Simulation summary

At the transition-state theory on rev-vdW-DF2//r2SCAN+rVV10 level, SiH2I2 adsorbed on a full inhibitor layer of butanethiol (bound by BuSH → C4H9S* + ½ H2; 6.1 per nm²) on bare W(110) (1.48 nm² cell, gas at 10 Pa) (remark: not checked against measurements; with estimated vibrations) shows a log₁₀ of the equilibrium fractional surface coverage of the undissociated molecule at 400 °C, reactions excluded of -11.9.
At the transition-state theory on rev-vdW-DF2//r2SCAN+rVV10 level, tricarbonyl(trimethylenemethane)ruthenium adsorbed on a full inhibitor layer of 1,2,4-triazole (bound by triazole → C2H2N3* + ½ H2; 5.4 per nm²) on bare Cu(111) (1.48 nm² cell, gas at 10 Pa) (remark: not checked against measurements; with estimated vibrations) shows a log₁₀ of the equilibrium fractional surface coverage of the undissociated molecule at 250 °C, reactions excluded of -10.5.